{"formula": "Cu4GaTe5", "sg": "Cm", "case": "neutral Ga-on-Cu antisite (site 1 of 4), 30-atom cell, from the pure elements", "xc": "r2SCAN+SOC", "remark": "doubtful: it includes the strain energy of another functional's geometry", "defect formation energy [eV]": -0.8}
{"formula": "Ir2NiO6", "sg": "P4_2/mnm", "case": "(001) surface plane, thickness t = 4.6 Å", "xc": "BEEF-vdW", "remark": "doubtful: it includes the strain energy of another functional's geometry", "surface energy [J/m2]": 2.4}
{"formula": "CsSrF3", "sg": "R-3c", "case": "neutral vacancy on the F sublattice, 30-atom cell, μ_i = μ_i(pure element)", "xc": "r2SCAN meta-GGA", "defect formation energy [eV]": 6.6}
{"formula": "MnIr4", "sg": "I4/m", "case": "(110) surface plane, thickness t = 4.2 Å", "xc": "HSE06 hybrid DFT", "remark": "not the ground state", "net moment [μB/atom]": 0.7}
{"formula": "Sc4Ru2NiGa", "sg": "R-3m", "xc": "r2SCAN meta-GGA", "density of states within about 0.4 eV of the Fermi level [states/eV per atom]": 0.499}
{"formula": "Cs2AgCuBr6", "sg": "I4/mmm", "case": "(100) surface, 7.4 Å film", "xc": "HISS+SOC", "electron affinity [eV]": 5.7}
{"formula": "TiAl3-type Pd3In", "sg": "I4/mmm", "case": "Ti substituting for Pd (site 2 of 2), 1 in 24", "xc": "r2SCAN meta-GGA", "substitution energy [eV]": -0.5}
{"formula": "TiCoNiGa", "sg": "F-43m", "xc": "r2SCAN meta-GGA", "density of states within about 0.2 eV of the Fermi level [states/eV per atom]": 0.255, "mean Fermi velocity [10⁵ m/s]": 3.808, "spin polarisation near the Fermi level [%]": 55.52, "largest spin moment on one atom [μB]": 1.384}
{"formula": "Pd3Ni7", "sg": "P-6m2", "case": "Ni-site Fe (site 2 of 4), 4.76% Fe-doped", "xc": "GGA-PBEsol", "density of states within about 0.4 eV of the Fermi level [states/eV per atom]": 1.520, "spin polarisation near the Fermi level [%]": -55.92, "net spin moment of the cell [μB]": 17.92, "largest spin moment on one atom [μB]": 2.833}
{"formula": "Ca2Rh4AlSi3", "sg": "C222", "case": "Sb substituting for Si (4-fold site), 1 in 9", "xc": "r2SCAN+SOC", "density of states within about 0.4 eV of the Fermi level [states/eV per atom]": 0.410}
{"formula": "TiCrAlC", "sg": "P-6m2", "xc": "PBEsol+DMFT", "largest lasting moment of a d shell in the paramagnet [μB]": 0.434, "largest instantaneous moment of a d shell [μB]": 1.987}
{"formula": "Ba2Sr2P2O", "sg": "I4/mmm", "xc": "SevenNet-0 (machine-learned potential)", "energy of formation [eV/atom]": -1.6}